First-principles data

Crystal; Symmetry; Case; Functional; Remark; Result
MnNi5; P-62m; -0.75% biaxial strain in the (0001) plane; r2SCAN; -; "DOS near EF (about ±0.2 eV) 0.951 states/eV per atom; spin polarization near EF -68.66 %; largest local magnetic moment (spin contribution) 3.571 μB; energy relative to the unstrained structure 1.502 meV atom⁻¹; half-trace of the in-plane stress tensor (compression negative) -3.044 GPa"
K3Mg2F7; I4/mmm; -; r2SCAN; -; "directionally averaged hole effective mass (harmonic mean) 3.521 m_e; 50th-percentile optical transition energy 19.09 eV"
trigonal PdAs2O6 (palladium metaarsenate); P-31m, #162; -; PBEsol; -; V/N 10.6 A^3/atom
rhombohedral AuSbO2; R-3m, #166; ε_biax = -2% in the (0001) plane; HSE06; -; calculated direct band gap 2.537 eV
orthorhombic SnGe4Se5; Immm, #71; uniaxially strained by +1% along [001]; HSE06; -; calculated band gap 0.00 eV
triclinic C6H4S4; P-1, #2; -; LDA; doubtful; me* 3.70 m_e
trigonal AgRbSiCl6; P312, #149; at 4 GPa; DD-r²SCANH; -; "strong-absorption edge at α = 10 × 10⁴ cm⁻¹ 8.144 eV; R(589 nm) 6.566 %; real refractive index (589 nm) 1.689; extinction coefficient κ (λ = 589 nm) 0.000; real refractive index (193 nm) 1.862; extinction coefficient κ (λ = 193 nm) 0.014"
tetragonal Ba2SeH2; I4/mmm, #139; -; WC; -; me* 0.43 m_e
tetragonal AuPt4Ti5; P4/mmm, #123; -; HSE12s; -; calculated band gap 0.00 eV
tetragonal NbZrHfSb; I4/mmm, #139; -; SevenNet-l3i5 (machine-learned potential); -; V/N 21.5 A^3/atom
Y3ScGa4O12; Pm; -; HSE06; -; calculated band gap 5.85 eV
orthorhombic CIF3 (trifluoromethyl iodide); Cmc21, #36; -; HSE06+D3; -; calculated band gap 4.71 eV
monoclinic ZrSrSbAsO8; Cm, #8; -; r2SCAN; doubtful; directionally averaged hole effective mass (harmonic mean) 4.296 m_e
monoclinic AlIn4As5; Cm, #8; ε_biax = +0.75% in the (100) plane; PBEsol; -; "energy relative to the unstrained structure 0.995 meV atom⁻¹; half-trace of the in-plane stress tensor (compression negative) 0.792 GPa"
rhombohedral C5As4; R3c, #161; at 4 GPa; LDA; -; V/N 12.2 A^3/atom
monoclinic Mo2Lu2C3; C2/m, #12; +1.5% equibiaxial strain in (001), other strain components zero; OFR2; -; DOS near EF (about ±0.2 eV) 0.330 states/eV per atom
monoclinic H4NiO2F2; C2/m, #12; -; BEEF-vdW; -; V/N 8.9 A^3/atom
orthorhombic Cd4OS3; Pmn21, #31; uniaxially strained by +1.5% along [100]; HSE06; -; "a 8.183 Å; b lattice parameter 6.932 Å; c lattice constant 6.500 Å; density ρ 5.060 g/cc; mean distance to the closest neighbouring atom 2.343 Å; minimum first-shell distance around O 2.223 Å"
rhombohedral ZnAlInO4; R3m, #160; in the unit cell of InGaZnO4; PBEsol; -; "mean distance to the closest neighbouring atom 1.972 Å; ⟨d⟩ from the Al site to its 5 NNs 1.908 Å"
rhombohedral Sb2Se2Te; R-3m, #166; at 0.5 GPa; LDA; -; calculated band gap 0.34 eV
monoclinic C4Br2F6Te; C2/c, #15; at 1.5 GPa; CAM-B3LYP+SOC; -; calculated band gap 6.23 eV
trigonal Zn4Cd4Se7Te; P3m1, #156; +6.75% [11-20]/[0001] shear strain; HSE06; -; "mean distance to the closest neighbouring atom 2.544 Å; minimum first-shell distance around Zn 2.469 Å; maximum first-shell Zn–neighbour separation r_max 2.558 Å"
tetragonal MnMgSe2; P-4m2, #115; +2% equibiaxial strain in (001), other strain components zero; PBEsol; -; net spin moment 1.25 μB per atom
tetragonal PtScSi; I41md, #109; -; PBEsol; -; V/N 17.7 A^3/atom